Calculated properties

| formula | space group | method | ΔEf [eV per atom] |
|---|---|---|---|
| Zr2NiGe | P21/m | N12 | -0.77 |